Compound, Symmetry, Method, Remark, Excess enthalpy over a mechanical mixture of Cmmm ZrTi3O8 and Cmmm ZrTi3S8 [meV atom⁻¹]
monoclinic ordered Zr0.5Ti1.5SO3, "C2/m, No. 12", MACE-MPA-0+D3(BJ) (machine-learned potential), doubtful: the cell and its end members may not have kept one structure, 143.7